Simulation summary

Calculations on Ru₂Co₂GeSi in P4mm (fixed Co₂Ni₂GeSi cell) with DFT-PBEsol yield a mean nearest-neighbor separation of 2.259 angstrom and an average of the 12 shortest interatomic distances from the Ru site of 2.478 angstrom.